Simulation summary

[r²SCAN] Ga1 Ni1 Ru1 V1 in #119, Mn at the Ni position, 1-in-8 replacement (remark: doubtful: the reference from which the result counts may be unsound): substitution energy = 0.43 eV
[HSE06+D3(BJ)] Sn2S3Te in P1, Cl substituting for Te (site 1 of 2), 1 in 4: substitution energy = -1.21 eV
[r²SCAN] Ge2 Si3 Sn2 in #8, B at the Si position (site 4 of 6), 1-in-18 replacement: substitution energy = 1.27 eV
[HSE06] C2 Si1 Ti1 in #26, vanadium at the Ti position, 1-in-8 replacement (remark: doubtful: it includes the strain energy of another functional's geometry): substitution energy = 1.45 eV
[r²SCAN] Al2 Fe3 Ge1 in #194, Ru at the Fe position, 1-in-18 replacement: substitution energy = -0.31 eV
[r²SCAN] Li7 O6 Ta1 in #146, Pt at the Li position (site 1 of 3), 1-in-28 replacement: substitution energy = 6.36 eV
[r²SCAN] cinnabar (mercury sulfide), Mo at the Hg position, 1-in-12 replacement (remark: doubtful: it includes the strain energy of another functional's geometry): substitution energy = 0.97 eV
[r²SCAN] As1 Ga4 In3 P6 in #44, Se at the P position (site 3 of 6), 1-in-12 replacement: substitution energy = 0.71 eV
[MACE-MPA-0 (machine-learned potential)] gold in #12, substitutional Pd atom (site 2 of 2), 1-in-27 replacement: substitution energy = -0.30 eV
[r²SCAN] Ba2 La1 O6 Ru1 in #148, Rb at the Ba position, 1-in-6 replacement (remark: not the ground state): substitution energy = 3.91 eV
[r²SCAN] KBrF4 in I4/mcm, Na substituting for K, 1 in 4: substitution energy = 0.54 eV
[SevenNet-0 (machine-learned potential)] hexagonal perovskite Ba5Ta4O15, Re at the Ta position (3-fold site), 1-in-4 replacement: substitution energy = 5.31 eV